Simulation summary

formula, space group, theory, colour CIELAB (L*), colour CIELAB (a*), colour CIELAB (b*), colour CIELAB (C*)
Mg6Ag10Ga, P-31m, r2SCAN meta-GGA, 89, 2, -2, 3
Y2Pt2Zn15, R-3m, r2SCAN meta-GGA, 81, 4, 4, 5
tetragonal In2Pd9Sb, P4/mmm, r2SCAN meta-GGA, 84, 0.00, 2, 2
tetragonal Al2Cr3V, P4mm, r2SCAN meta-GGA, 77, 0.00, -1, 1
orthorhombic In6Ca5, Immm, r2SCAN meta-GGA, 80, 6, 2, 6
trigonal Sn2Sc4CN, P-3m1, r2SCAN meta-GGA, 78, 1, 6, 6
orthorhombic In4AuNiSr2, Amm2, r2SCAN meta-GGA, 79, -2, 0.00, 2
rhombohedral Cu4KSb2, R-3m, r2SCAN meta-GGA, 70, -7, -3, 8
tetragonal In2Au2Ba, I4/mmm, r2SCAN meta-GGA, 84, -2, 14, 14
SrAgGaGe2, I-4m2, r2SCAN meta-GGA, 79, -5, 1, 5
RhGa3, P42/mnm, r2SCAN meta-GGA, 77, -3, -1, 3
ZrRhPtIn, F-43m, r2SCAN meta-GGA, 70, 0.00, -6, 6
Ta3W3B4, Amm2, r2SCAN meta-GGA, 77, 2, 1, 2
YMgRh, Pnma, r2SCAN meta-GGA, 80, 0.00, 0.00, 1
LuZn12, I4/mmm, r2SCAN meta-GGA, 85, -2, -5, 5
tetragonal SnPd5La2, I4mm, r2SCAN meta-GGA, 75, 0.00, 5, 5
tetragonal ZnAu4Ca2Ge3, P-4m2, r2SCAN meta-GGA, 79, -5, 7, 8
hexagonal GaNiNb, P-6m2, r2SCAN meta-GGA, 80, -2, 1, 2
TaNb2Au, P4mm, r2SCAN meta-GGA, 80, 1, 1, 1
MgFeRh2, Fm-3m, r2SCAN meta-GGA, 82, 0.00, -1, 1
ZrNbGe, Pnma, r2SCAN meta-GGA, 76, 0.00, 4, 4
rhombohedral Al2AuBa, R3m, r2SCAN meta-GGA, 70, -2, -2, 3
MoCrGaC, P-6m2, r2SCAN meta-GGA, 74, 3, 0.00, 3
rhombohedral ZnPt6Y2B, R-3m, r2SCAN meta-GGA, 78, 0.00, -4, 4